{"compound": "tetragonal BaO4W", "system": "iridium-for-tungsten substitution (Ir_W), 1/4 substitution", "method": "mBEEF", "remark": "doubtful: it includes the strain energy of another functional's geometry", "substitution energy [eV]": 8.54}
{"compound": "trirutile Bi2MgO6", "system": "scandium-for-bismuth substitution (Sc_Bi), 1/8 substitution", "method": "r²SCAN", "substitution energy [eV]": -3.54}
{"compound": "strontium platinum silicide SrPt3Si2", "space_group": "P63/mmc, No. 194", "system": "iridium-for-platinum substitution (Ir_Pt) (7-fold site), 1/18 substitution", "method": "r²SCAN", "substitution energy [eV]": 0.42}
{"compound": "Al3In5P7Sb", "space_group": "Pm, No. 6", "system": "nitrogen-for-phosphorus substitution (N_P) (site 7 of 7), 1/14 substitution", "method": "MACE-MPA-0 (machine-learned potential)", "substitution energy [eV]": 1.18}